HSEsol predicts that the ordered Zr0.5Ti0.5O2 (100) surface (No. 119) (5.9 Å slab) has an electron affinity χ of 3.67 eV.
GGA-PBEsol predicts that PbYPS (No. 123) has a mean atomic volume of 23.7 Å3/atom.
GGA-PBE gives the GaSc2N3 (010) surface (No. 71) (4.5 Å slab) an IP of 3.98 eV.
r2SCAN+SOC predicts that a Pb atom occupying a Ti lattice site in TiS (No. 194) (site fraction 1/18) has a near-Fermi-level density of states (DOS, window half-width ≈ 0.4 eV) of 0.672 states/eV per atom.
GGA-PBEsol predicts that Co substituting for Pd in cubic Laves phase SrPd2 (Fd-3m) (1 in 16) has a ΔE_sub of 1.72 eV.
vdW-DF-cx predicts that Ti2Sn3S10 (C2/m) has a hole effective mass m_h* harmonically averaged over directions of 0.575 m₀.
BLYP gives θ-Al2O3 a theoretical widest DOS gap near the Fermi level E_F of 4.675 eV and a theoretical electronic gap between occupied and empty levels of 4.675 eV. Experimentally, it has a band gap of 7.4 eV (θ).
DFT-LDA predicts that the SnMgSTe (11-20) surface (No. 160) (6.1 Å slab) has an E_surf of 0.46 J/m^2.
RPBE gives the cotunnite PbF2 (001) surface (11.7 Å slab) an IP of 6.37 eV.
GGA-PBEsol predicts that an Al atom occupying an In lattice site in L21 InAu2Lu (site fraction 1/8) has a ΔE_sub of -0.22 eV.
r²SCAN predicts that Cd4S2TeSe (Pm) has an effective mass of electrons of 0.11 m₀.
DFT-LDA gives a two-dimensional structure of InScSe3 (No. 156) (1 layer thick) (remark: doubtful: it includes the strain energy of another functional's geometry) a formation energy from the elements of -1.03 eV per atom.